First-principles data

β-Ga2O3 (space group C2/m), diffusion of Ga-site B via Ga vacancies, path: the lowest for long-range travel along one line, charge -3 | DFT-HSE06 (remark: not checked against measurements) | migration barrier: 2.17 eV
the gas-phase reaction InH(NMe2)2 → InH(NMe2) + NMe2 | a collision-limit estimate on CCSD(T)//PBE0-D3(BJ) (remark: not checked against measurements) | log10 of an upper bound on the high-pressure rate constant in s⁻¹ (200 °C): -8.0 | log10 of an upper bound on the high-pressure rate constant in s⁻¹ (300 °C): -3.2 | log10 of an upper bound on the high-pressure rate constant in s⁻¹ (400 °C): 0.2
amorphous SiO2 of low density, one He atom | transition-state theory on r2SCAN+rVV10 (remark: not checked against measurements; the glass is a bond-switching model; may be far too high, as there is hardly a barrier; uncertain by an order of magnitude or more; a real film may be far more permeable; in some cells what the saddle joins is unconfirmed, or the top is approximate, as no saddle converged) | log10 of the permeability in mol/(m s Pa) (dilute gas, 25 °C, median over 5 cells): -12.4 | log10 of the permeability in mol/(m s Pa) (dilute gas, 200 °C, median over 5 cells): -12.4 | log10 of the permeability in mol/(m s Pa) (dilute gas, 400 °C, median over 5 cells): -12.3 | log10 of the permeability in mol/(m s Pa) (dilute gas, 900 °C, median over 5 cells): -12.3
clean (0001) facet of Ru, bis(ethylcyclopentadienyl)ruthenium adsorbed on a full inhibitor layer of benzaldehyde (bound by benzaldehyde → C7H5O* + ½ H2; 2.5 per nm²), less one molecule per cell,, 1.57 nm² periodic slab model | transition-state theory on rev-vdW-DF2//r2SCAN+rVV10 (remark: not checked against measurements; with estimated vibrations) | Arrhenius activation energy of molecular desorption (250 °C): 0.93 eV | log10 of the rate constant of molecular desorption in s⁻¹ (150 °C): 7.2 | log10 of the rate constant of molecular desorption in s⁻¹ (250 °C): 9.3 | log10 of the rate constant of molecular desorption in s⁻¹ (350 °C): 10.7
SiCl3F adsorption on Ni-terminated δ-Ni2Si(100), axes ordered b < a < c | r2SCAN+rVV10//rev-vdW-DF2 (remark: the same calculation in rev-vdW-DF2 missed its lab check) | adsorption energy (negative if bound): -1.09 eV | formation energy (against HF(g), SiH4(g), HCl(g) and H2(g)): -4.95 eV
Mo substituting for Al at the Σ3 (112)[1-10] symmetric tilt grain boundary in CsCl-type RhAl, one solute atom per 0.87 nm² | RPBE (remark: not checked against measurements) | Rice-Wang change in the work of separation per solute atom (negative if embrittling) (solute at its most stable site on either fracture surface): -0.49 eV
Rh(acac)(cod) adsorbed on Rh(111) precovered with 1.3 acac per nm², 1.57 nm² cell, acac: acetylacetonate, cod: 1,5-cyclooctadiene | rev-vdW-DF2 | longest Rh-C bond length within the adsorbate: 2.15 Å
amorphous InGaZnO4 of low density (5.53 g/cm³), In atom (neighbours O at 2.07, 2.12, 2.16, 2.51 and 2.55 Å; nearest metal In at 3.14 Å; 2.01 Å from the defect) with the most spin in its sphere at an O vacancy (charge +1; the missing O was bonded to 3 In; nearest metals In at 1.9 Å, In at 2.0 Å, In at 2.6 Å, Ga at 2.9 Å and In at 3.1 Å) | LAK on r2SCAN geometries (remark: not checked against measurements; a learned potential made the glass; the isotropic part lacks core polarization; this form is never the stable one in HSE06) | isotropic ¹¹⁵In hyperfine coupling: 2300 MHz | principal ¹¹⁵In hyperfine value (smallest in size): 2227 MHz | principal ¹¹⁵In hyperfine value (middle in size): 2229 MHz | principal ¹¹⁵In hyperfine value (largest in size): 2445 MHz